{"formula": "(100)-oriented Pb₅S₂Se₃ surface", "sg": "Immm", "case": "8.5 Å film", "xc": "HSE06", "ionization energy [eV]": 5.04}